La3NdGa4O12 (No. 6) by the study of doping limits (r2SCAN, against HSE06's band edges) => n-type doping limit below the conduction-band bottom 1.13 eV, p-type doping limit above the valence-band top 1.18 eV
Cu2HgSnSe2S2 (C2) by the study of doping limits (r2SCAN+rVV10, against HSE06's band edges) => n-type doping limit below the conduction-band bottom 0.048 eV, p-type doping limit above the valence-band top -0.01 eV
Ag2BeSiSe4 (No. 82) by the study of doping limits (r2SCAN+rVV10, against HSE06's band edges) => n-type doping limit below the conduction-band bottom 1.25 eV, p-type doping limit above the valence-band top 0.03 eV
chalcopyrite AgAlTe2 by the study of doping limits (r2SCAN, against HSE06's band edges) => n-type doping limit below the conduction-band bottom 0.92 eV, p-type doping limit above the valence-band top -0.21 eV, lower doping limit -0.21 eV
thorium brannerite (ThTi2O6) by the study of doping limits (r2SCAN+rVV10, against HSE06's band edges) => n-type doping limit below the conduction-band bottom -0.15 eV
LiGe2N3 (No. 36) by the study of doping limits (r2SCAN, against HSE06's band edges) => n-type doping limit below the conduction-band bottom 0.49 eV, p-type doping limit above the valence-band top 1.55 eV
CuZn2GaS4 (I-42m) by the study of doping limits (r2SCAN+rVV10, against HSE06's band edges) => n-type doping limit below the conduction-band bottom 0.908 eV, p-type doping limit above the valence-band top 0.35 eV
NaLuTe2 (No. 166) by the study of doping limits (r2SCAN, against HSE06's band edges) => n-type doping limit below the conduction-band bottom -0.45 eV, p-type doping limit above the valence-band top -0.22 eV, higher doping limit -0.22 eV
ordered Cd0.2Zn0.8S (No. 156) by the study of doping limits (r2SCAN, against HSE06's band edges) => n-type doping limit below the conduction-band bottom 0.16 eV, p-type doping limit above the valence-band top -0.29 eV, higher doping limit 0.16 eV
Bi2OSe2 (No. 129) by the study of doping limits (r2SCAN+rVV10, against HSE06's band edges) => n-type doping limit below the conduction-band bottom 0.02 eV, p-type doping limit above the valence-band top 0.11 eV
Ag2ZnSiO4 (No. 7) by the study of doping limits (r2SCAN+rVV10, against HSE06's band edges) => n-type doping limit below the conduction-band bottom 0.09 eV, p-type doping limit above the valence-band top 0.80 eV, lower doping limit 0.09 eV
Mg2Te3O8 (No. 15) by the study of doping limits (r2SCAN, against HSE06's band edges) => n-type doping limit below the conduction-band bottom 1.28 eV, p-type doping limit above the valence-band top 1.07 eV
CuIn5Te8 (No. 5) by the study of doping limits (r2SCAN+rVV10, against HSE06's band edges) => n-type doping limit below the conduction-band bottom 0.03 eV, p-type doping limit above the valence-band top 0.15 eV
LiBC (No. 194) by the study of doping limits (r2SCAN+rVV10, against HSE06's band edges) => n-type doping limit below the conduction-band bottom -1.05 eV, p-type doping limit above the valence-band top -0.66 eV
Ge2As2Te5 (P-3m1) by the study of doping limits (r2SCAN+rVV10, against HSE06's band edges) => n-type doping limit below the conduction-band bottom 0.65 eV, p-type doping limit above the valence-band top -0.01 eV
orthorhombic ZnGeN2 by the study of doping limits (r2SCAN, against HSE06's band edges) => n-type doping limit below the conduction-band bottom -0.02 eV, p-type doping limit above the valence-band top 1.24 eV, higher doping limit 1.24 eV
Sb2S3 (No. 62) by the study of doping limits (r2SCAN+rVV10, against HSE06's band edges) => n-type doping limit below the conduction-band bottom 0.51 eV, p-type doping limit above the valence-band top 0.28 eV
LaSc2N3 (No. 164) by the study of doping limits (r2SCAN, against HSE06's band edges) => n-type doping limit below the conduction-band bottom -1.21 eV
CdSnSbAs (No. 9) by the study of doping limits (r2SCAN+rVV10, against HSE06's band edges) => n-type doping limit below the conduction-band bottom -0.58 eV, p-type doping limit above the valence-band top -0.13 eV, lower doping limit -0.58 eV
Y2CdS4 thiospinel by the study of doping limits (r2SCAN, against HSE06's band edges) => n-type doping limit below the conduction-band bottom -0.80 eV, p-type doping limit above the valence-band top 0.68 eV
chalcopyrite MgSiAs2 (No. 122) by the study of doping limits (r2SCAN, against HSE06's band edges) => n-type doping limit below the conduction-band bottom 0.08 eV, p-type doping limit above the valence-band top 0.04 eV, lower doping limit 0.04 eV
BaSr4Ti5O15 (No. 123) by the study of doping limits (r2SCAN, against HSE06's band edges) => n-type doping limit below the conduction-band bottom -1.20 eV
Ba5Sb4 (No. 64) by the study of doping limits (r2SCAN+rVV10, against HSE06's band edges) => n-type doping limit below the conduction-band bottom -0.23 eV, p-type doping limit above the valence-band top -0.59 eV
Ag2BeSiS4 (No. 82) by the study of doping limits (r2SCAN, against HSE06's band edges) => n-type doping limit below the conduction-band bottom 1.67 eV, p-type doping limit above the valence-band top 0.20 eV